Compound, Symmetry, Case, Method, Remark, Result
dissociative ionization of gaseous Y(SH)3 by electron impact to give Y(SH)2 + SH⁺ + 2 e⁻, -, -, r2SCAN-D4//ωB97X-D3(BJ), not checked against measurements, thermochemical threshold at 0 K 14.47 eV
Cl-passivated Si(001)-(2×1), -, "reaction H(g) + Cl* → HCl(g) (abstraction by a radical) at a surface Ge atom next to Si, 2.36 nm² simulation cell", transition-state theory on HSE06-D3(BJ)//r2SCAN+rVV10, r2SCAN+rVV10 missed its lab check on barriers, "log10(rate/s⁻¹) per free site from the gas at 1 Torr, 400 °C 4.9; log10(rate/s⁻¹) per free site from the gas at 1 Torr, 600 °C 5.2; log10(rate/s⁻¹) per free site from the gas at 1 Torr, 800 °C 5.4"
H solute at the Σ5(210)[001] STGB in bcc W, -, solute coverage of one atom per 0.90 nm², DFT-PBEsol, only its sign in r2SCAN was checked against measurements, "Rice-Wang change in cleavage work per impurity atom (negative when embrittling), impurity at its minimum-energy site on either cleaved surface -0.75 eV"
"freestanding (110) film of cubic-phase CeO2 (fluorite, space group Fm-3m) with a thickness of 8 cation layers", -, 4 HF adsorbed on each surface per 42 Å² cell, PBEsol on r2SCAN+rVV10 geometries, not checked against measurements, "surface energy per unit area (mean of both faces, relative to the crystal and free HF at 0 K) -0.9 J/m2; energy relative to the bulk cubic (fluorite, Fm-3m) phase and free HF at 0 K -297.2 meV per cation; total-energy change on adsorption per HF added to the pristine slab (negative if stabilizing) -1.344 eV"
4H-carborundum, "P63mc, #186", "Ir_Si, polytype 4H, site Si_h, q = +1, N_def = 1E20 cm^-3, carrier scattering excluded, direction-averaged", HSE06 (partly with r2SCAN force constants) + T-matrix and Boltzmann transport, "the same calculation in r2SCAN missed its lab check on dopants that give free carriers; from a small supercell, whose images affect the defect strongly", κ_lat at 300 K with the defects modeled as pure mass disorder 143 W/m-K
gas-phase electron-impact dissociative ionization C6F12O + e⁻ → F⁺ + CF3CF2C(O)C(CF3)2 + 2e⁻, -, parent molecule: perfluoro(2-methyl-3-pentanone), PBE0-D3(BJ)//ωB97X-D3(BJ), -, thermochemical threshold at 0 K 21.65 eV
"monoclinic β polymorph of Ga2O3 (C2/m) with Ga-site B doping (site fraction 4.17%, dopant density 1.6×10²¹/cm³)", -, "periodic neutral impurity centers of C1h symmetry, 4 O in the first coordination shell, pristine r2SCAN lattice vectors, non-SOC calculation", HSE06 on r2SCAN geometries, not checked against measurements, calculated intrinsic band gap of the host material 4.149 eV
substitutional N at the O site in a-InGaZnO with In:Ga:Zn = 3:2:1, -, "O site with Ga–O = 1.84 Å and In–O = 2.08, 2.11 Å before defect formation", DFT-r2SCAN, "a learned potential made the glass; not checked against measurements, and a related check on crystals missed; a single hole may be bound too weakly; one site in one model", transition level ε(+/0) measured down from the CBM 0.49 eV; transition level ε(0/-) measured down from the CBM -0.03 eV; transition level ε(+/0) measured from the VBM 0.88 eV; transition level ε(0/-) measured from the VBM 1.40 eV